[HSE12] Co3Si in P6_3/mmc: DOS near EF (about ±0.4 eV) = 0.424 states/eV per atom